Computed values

| compound | case | method | remark | N 1s BE (vs. E_vac of the adsorbate-free surface, one-point calibration to experiment) [eV] |
|---|---|---|---|---|
| clean anatase TiO2(101) surface | N atom (bonded to 3 Si) of intact adsorbed trisilylamine, 0.86 nm⁻² coverage | PBEsol ΔSCF on r2SCAN+rVV10 geometries | its lab check passed, but had no case like this; at best metastable, as a reacted form is lower | 403.62 |